Computed values

When Y7InO12 [Pm] is calculated with SevenNet-0 (machine-learned potential) (remark: doubtful: the cell and its end members may not have kept one structure), the E_mix (ref. Y2O3 and In2O3, both P21/m) is 7.131 meV per atom.